Calculated properties

orthorhombic Ir$_4$Co$_6$AgRh [Fmm2, No. 42] was studied in GAM (remark: doubtful: it includes the strain energy of another functional's geometry), where its energy of mixing from Ir2Co3Ag and Ir2Co3Rh in the Pmm2 structure equals 14.53 meV/atom.